Computed values

compound & space group & functional & SOC-induced valence-band spin splitting [meV] & spin-splitting energy ΔE (CB) [meV] \\
\hline
Cs2TlHCl6 & I4mm & r²SCAN + SOC & 25 & 0.00 \\